Task: estimate the PBEsol result for the band of the antisymmetric W-F stretch of F bonded to Mo and W (the higher in wavenumber of 2 such; one mode per cell) at the reacting site before the step WF4* → WF3* + F* (earlier: WF6 dissociates at its bond to F, then the fragment gives F to the face) on clean Mo(110) surface (cell covering 1.1 square nanometres) (remark: such values missed their lab check in r2SCAN+rVV10).
Answer: harmonic wavenumber 517 cm-1

Task: estimate the PBEsol result for the band of the twist of SiH2 bonded to I and N (mixed with the bend of NH bonded to two Si; one mode per cell) at the reacting site after the step N-H* + SiH2I2 → N-SiH2I* + HI on β-Si3N4(0001) covered with NH2 (6.0 nm⁻²) and NH (6.0 nm⁻²) (cell covering 1.5 square nanometres) (remark: such values missed their lab check in r2SCAN+rVV10; the product may have lower forms).
Answer: harmonic wavenumber 792 cm-1

Task: estimate the PBEsol result for the band of the bend of OH bonded to Si (mixed with the bend of OH bonded to Ga; the lower in wavenumber of 2 such; 2 modes per cell) at the reacting site before the step Ga-O-H* + HfCl4 → Ga-O-HfCl3* + HCl (earlier: GaMe3 binds at O-H and loses Me as CH4, then H2O replaces the grafted group's Me with OH, releasing CH4 (twice)) on OH-terminated α-cristobalite SiO2(101) with 4.9 single Si-OH groups per nm² (cell covering 1.6 square nanometres) (remark: such values missed their lab check in r2SCAN+rVV10; another conformer than in r2SCAN+rVV10).
Answer: harmonic wavenumber (intensity-weighted mean) 866 cm-1

Task: estimate the rev-vdW-DF2 result for the band of the bend of OH bonded to two Al (mixed with the bend of OH bonded to two Al and Hf; the 2nd highest in wavenumber of 3 such; 5 modes per cell) at the reacting site before the step O-H* + (O)2HfCl2* → (O)3HfCl* + HCl (earlier: HfCl4 binds at O-H and loses Cl as HCl, then the grafted group loses Cl as HCl to another O-H) on (0001)-oriented α-Al2O3 with a hydroxylated surface (15.3 bridging OH sites/nm²) (cell covering 1.4 square nanometres) (remark: such values missed their lab check in r2SCAN+rVV10).
Answer: harmonic wavenumber (intensity-weighted mean) 889 cm-1

Q: What does rev-vdW-DF2 give for the band of the rock of CH3 bonded to N (the highest in wavenumber of 3 such; one mode per cell) at the reacting site after the step SiMe3(NMe2) → SiMe3* + NMe2* on pristine m-ZrO2(-111) surface (cell covering 1.3 square nanometres) (remark: such values missed their lab check in r2SCAN+rVV10; the product may have lower forms)?
A: The harmonic wavenumber is 1167 cm-1.

Task: estimate the r2SCAN+rVV10 result for the band of the Si-Si stretch of SiH3 bonded to Si (mixed with the motion of the slab's own bonds; one mode per cell) at the reacting site after the step SiH3Cl(g) → SiH3* + Cl* (at the two atoms of one dimer (bare Si and bare Si)) on Si (001) (2×1 phase, H-capped elsewhere) (cell covering 2.4 square nanometres) (remark: the product may have lower forms).
Answer: harmonic wavenumber 474 cm-1 and harmonic wavenumber with D in place of H 464 cm-1

Q: What does PBEsol give for the band of the symmetric C-H stretch of CH3 bonded to Si (3 modes per cell) at the reacting site after the step SiMe3(NMe2) → SiMe3* + NMe2* on uncovered GaAs(110) (cell covering 1.4 square nanometres) (remark: the product may have lower forms)?
A: The harmonic wavenumber (intensity-weighted mean) is 2912 cm-1.

Q: What does rev-vdW-DF2 give for the band of the bend of OH bonded to two Hf (the 2nd highest in wavenumber of 4 such; one mode per cell) at the reacting site after the step O-H* + HfCl4 → O-HfCl3* + HCl on hydroxylated monoclinic HfO2(001), with 7.6 bridging OH per nm² (1.1 nm² cell) (remark: such values missed their lab check in r2SCAN+rVV10; the product may have lower forms)?
A: The harmonic wavenumber is 1042 cm-1.

Task: estimate the r2SCAN+rVV10 result for the band of the bend of OH bonded to Ga and In (one mode per cell) at the reacting site after the step O-H* + O-HfCl3* → (O)2HfCl2* + HCl (earlier: HfCl4 binds at O-H and loses Cl as HCl) on a-InGaZnO4 terminated by OH at an areal density of 6.9 nm⁻² (cell covering 1.2 square nanometres) (remark: such values missed their lab check in r2SCAN+rVV10; one small patch, and a learned potential made the glass; the product may have lower forms).
Answer: harmonic wavenumber 824 cm-1 and harmonic wavenumber with D in place of H 648 cm-1

Task: estimate the r2SCAN+rVV10 result for the band of the C-O stretch of O bonded to C and Ru (the higher in wavenumber of 2 such; one mode per cell) at the reacting site before the step W(CO)5* → W(CO)4* + CO* (earlier: W(CO)6 dissociates at its bond to CO) on clean Ru(0001) surface (cell covering 1.0 square nanometres) (remark: such values missed their lab check in r2SCAN+rVV10).
Answer: harmonic wavenumber 1564 cm-1

Q: What does r2SCAN give for B on Al's site next to Ca on Al's site in wurtzite AlN [P63mc] (charge 0, Cs symmetry, local vibrational mode: the 2nd highest of 2) (remark: may lie within the host's longitudinal optical band)?
A: The harmonic wavenumber is 930 cm-1 and the harmonic wavenumber (¹⁰B in place of ¹¹B at the defect's B) is 953 cm-1.

Q: What does HSE06 at r2SCAN's lattice give for the N_i–As_Si complex in 4H-silicon carbide (4H polytype, charge +1, C1 symmetry, local vibrational mode: the highest of 4, mainly a stretch of C-N)?
A: The harmonic wavenumber is 1426 cm-1.

Q: What does r2SCAN give for the V_N–Be_Ga complex in hexagonal gallium nitride (charge 0, C3v symmetry, local vibrational mode: the highest of 3, 2-fold degenerate) (remark: may lie within the host's longitudinal optical band)?
A: The harmonic wavenumber is 781 cm-1 and the harmonic wavenumber (from the fewer displacements used to compare functionals) is 785 cm-1.

Q: What does r2SCAN+rVV10 give for the band of the skeletal bend at CH bonded to two C and Ir (the 2nd highest in wavenumber of 4 such; one mode per cell) at the reacting site after the step RuCp2 → Ru(C5H5)* + C5H5* on (2×2)-O/Ir(111), 0.25 ML in fcc hollow sites (cell covering 1.0 square nanometres) (remark: such values missed their lab check in r2SCAN+rVV10; the product may have lower forms)?
A: The harmonic wavenumber is 645 cm-1 and the harmonic wavenumber with D in place of H is 555 cm-1.